* Br4Ra4Sb [C2/m]: r²SCAN+rVV10 ρλ along the worst axis 186 ×10⁻¹⁶ Ω m²
* Ca2Cu3Ge [P6_3/mmc]: r2SCAN ρλ along the worst axis 21.3 ×10⁻¹⁶ Ω m²
* Cu2Ir [P-3m1]: r2SCAN ρλ along the worst axis 9.01 ×10⁻¹⁶ Ω m²
* AuC2GaHf4 [P-6m2]: r2SCAN ρλ along the worst axis 33.3 ×10⁻¹⁶ Ω m²
* Cr4Cu3Te8 [Imm2]: r2SCAN ρλ along the worst axis 50.6 ×10⁻¹⁶ Ω m², spin polarization of the current 34 %
* Pd2Bi [I4/mmm]: r2SCAN ρλ along the worst axis 10.3 ×10⁻¹⁶ Ω m²
* La2CoSi2 [C2/m]: r2SCAN ρλ along the worst axis 151 ×10⁻¹⁶ Ω m²
* Pd2PtSc5 [I4/mcm]: r2SCAN ρλ along the worst axis 32.1 ×10⁻¹⁶ Ω m², spin polarization of the current 5 %
* Ag2Pd9Sc [P4/mmm]: r2SCAN ρλ along the worst axis 12.7 ×10⁻¹⁶ Ω m²
* SrIrAs2 [R-3m]: r2SCAN ρλ along the worst axis 34.3 ×10⁻¹⁶ Ω m²
* HfZrIr2 [Cmcm]: r2SCAN ρλ along the worst axis 55.7 ×10⁻¹⁶ Ω m²
* Ni2O6ScSn [R3]: r²SCAN+U ρλ along the worst axis 51.9 ×10⁻¹⁶ Ω m², spin polarization of the current 100 %